Simulation summary

| compound | space group | system | functional | work function Φ [eV] |
|---|---|---|---|---|
| Cu2LaGe2 | I4/mmm, #139 | (103) facet | DFT-r2SCAN | 3.89 |
| TiScO | P4/nmm, #129 | (001) facet | DFT-PBEsol | 1.62 |
| Nb5AlSn2 | I4/mcm | (101) surface | DFT-r2SCAN | 4.09 |
| In4NiSr | Cmcm, #63 | (150) facet, spin-paired calculation | DFT-PBEsol | 3.70 |